Q: What does HSE06@PBE give for RbO3Cl (space group R3m, No. 160)?
A: The theoretical energy band gap is 7.0 eV.